With HSE06+D3, we obtain for ErSCl (Pmmn, no. 59) (remark: 4f moments left out) a magnetic moment of 0.00 μB/atom. Calculations on Ti3N (R-3c, no. 167) with r2SCAN yield a magnetic moment of 0.00 μB/atom. Calculations on TlScMo2O8 (P-3m1, no. 164) with r2SCAN yield a magnetic moment of 0.00 μB/atom. With r2SCAN, we obtain for ZnIn2GeN4 (I-42m, no. 121) a magnetic moment of 0.00 μB/atom. With r2SCAN, we obtain for NaPt3Be2 (P4/mmm, no. 123) a magnetic moment of 0.00 μB/atom. Calculations on ThNbC2 (Pnma, no. 62) with r2SCAN+rVV10 yield a magnetic moment of 0.00 μB/atom. With r2SCAN+U, we obtain for MgMn2(PO4)2 (P-1, no. 2) a magnetic moment of 0.00 μB/atom. Calculations on SrSc2Te4 (Pnma, no. 62) with r2SCAN+rVV10 yield a magnetic moment of 0.00 μB/atom. Calculations on ZrAsTe (Immm, no. 71) with r2SCAN+D4 yield a magnetic moment of 0.00 μB/atom. Calculations on NaSrBP2O8 (Cc, no. 9) with r2SCAN yield a magnetic moment of 0.00 μB/atom. With r2SCAN, we obtain for zeta-Fe2N-type ditungsten carbide a magnetic moment of 0.00 μB/atom. With HSE06, we obtain for cubic pyrochlore cadmium pyroniobate a magnetic moment of 0.00 μB/atom. With r2SCAN, we obtain for Ti6Sn2Si (P-62m, no. 189) a magnetic moment of 0.00 μB/atom. Calculations on Y3Pt2Ga9 (Immm, no. 71) with r2SCAN yield a magnetic moment of 0.00 μB/atom. With r2SCAN, we obtain for Ca3Ni4Si4 (Immm, no. 71) a magnetic moment of 0.00 μB/atom. Calculations on Y2Co2I (P6_3/mmc, no. 194) with r2SCAN (remark: the magnetic order is undecided) yield a magnetic moment of 0.56 μB/atom. With r2SCAN, we obtain for Sc5GeSe5 (C2/m, no. 12) a magnetic moment of 0.00 μB/atom. With r2SCAN+rVV10, we obtain for AgC2O2 (P21/c) a magnetic moment of 0.00 μB/atom. With HSEsol, we obtain for Ag2CuSbTe4 (I-42m, no. 121) a magnetic moment of 0.00 μB/atom. With r2SCAN, we obtain for Ca2MnN3 (Cmce, no. 64) a magnetic moment of 0.00 μB/atom. With r2SCAN, we obtain for Lu2IrGe2 (C2/m, no. 12) a magnetic moment of 0.00 μB/atom. Calculations on AgMg2GaTe4 (I-42m, no. 121) with r2SCAN yield a magnetic moment of 0.00 μB/atom. With r2SCAN+rVV10, we obtain for Ba3SbBO3 (P6_3/mmc, no. 194) a magnetic moment of 0.00 μB/atom. With r2SCAN, we obtain for FeGaAl (Pmmm) a magnetic moment of 0.00 μB/atom. With r2SCAN, we obtain for IrV3O9 (C2/c, no. 15) a magnetic moment of 0.00 μB/atom. With r2SCAN+rVV10, we obtain for HoRh3Si7 (R-3c, no. 167) (remark: 4f moments left out) a magnetic moment of 0.00 μB/atom. Calculations on MnReF6 (R-3, no. 148) with r2SCAN+U yield a magnetic moment of 0.25 μB/atom. Calculations on Sr2Hf3O8 (C2/m, no. 12) with r2SCAN yield a magnetic moment of 0.00 μB/atom. With rev-vdW-DF2, we obtain for Nb3N2 (R-3c) a magnetic moment of 0.00 μB/atom. Calculations on GaAs3O6 (Cmc2_1, no. 36) with r2SCANh yield a magnetic moment of 0.00 μB/atom. With r2SCAN, we obtain for Er11Ir4Tl9 (Cmmm, no. 65) (remark: 4f moments left out) a magnetic moment of 0.00 μB/atom. With r2SCAN+rVV10, we obtain for Ag4Sn3Se8 (R-3m, no. 166) a magnetic moment of 0.00 μB/atom.